Simulation summary

## InGa3Al2As6 (space group Cm)
DFT (r2SCAN) results
mass per unit volume: 4.832 g/cc
mean nearest-neighbor separation: 2.464 angstrom
lattice constant a: 21.05 angstrom
cell length b: 4.049 angstrom
length of lattice vector c: 6.672 angstrom
∠(a, c) of the conventional cell: 90.04 °

## Ga4N3P (space group Imm2)
PBE+D3(BJ) results
mass per unit volume: 5.365 g/cc
mean nearest-neighbor separation: 1.969 angstrom
lattice constant a: 3.482 angstrom
cell length b: 10.23 angstrom
length of lattice vector c: 6.117 angstrom
average distance from the Ga site to its first coordination shell: 1.988 angstrom

## NiCo2S4 (space group Fd-3m), -3.6% biaxial strain in the (110) plane
DFT-PBEsol results
mass per unit volume: 5.423 g/cc
mean nearest-neighbor separation: 2.130 angstrom
shortest center-to-vertex distance in the S coordination polyhedron: 2.109 angstrom
largest S–ligand distance in the first coordination shell: 2.218 angstrom
(110) out-of-plane strain: 3.313 %

## Ga4P2AsSb (space group Amm2)
DFT-PBE results
mass per unit volume: 4.702 g/cc
mean nearest-neighbor separation: 2.449 angstrom
lattice constant a: 4.057 angstrom
cell length b: 8.126 angstrom
length of lattice vector c: 11.52 angstrom
average of the 4 shortest interatomic distances from the Ga site: 2.491 angstrom

## AgBiSe2 (space group P3m1)
PBE+D3(BJ) results
mass per unit volume: 6.401 g/cc
mean nearest-neighbor separation: 2.675 angstrom
lattice constant a: 4.760 angstrom
length of lattice vector c: 6.278 angstrom
average of the 3 shortest interatomic distances from the Ag site: 2.745 angstrom
expt.: AgBiSe2 (P-3m1): density 7.95 g/cm³ (300 K, X-ray density)

## MnBi (space group P63/mmc)
DFT-PBE results
mass per unit volume: 9.524 g/cc
mean nearest-neighbor separation: 2.868 angstrom
lattice constant a: 4.306 angstrom
length of lattice vector c: 5.731 angstrom
average of the 6 shortest interatomic distances from the Bi site: 2.869 angstrom
expt.: density 8.8 g/cm³ (hexagonal), a = 4.3, c = 6.1 Å (NiAs type)

## Hf2S3Se (space group P3m1)
PBE+D3(BJ) results
mass per unit volume: 6.540 g/cc
mean nearest-neighbor separation: 2.558 angstrom
lattice constant a: 3.631 angstrom
length of lattice vector c: 11.84 angstrom
average of the 6 shortest interatomic distances from the Hf site: 2.569 angstrom

## Sr2NbZrO6 (space group I4/m)
DFT-PBEsol results
mass per unit volume: 5.672 g/cc
mean nearest-neighbor separation: 2.143 angstrom
lattice constant a: 5.698 angstrom
length of lattice vector c: 8.212 angstrom
average of the 6 shortest interatomic distances from the Nb site: 2.014 angstrom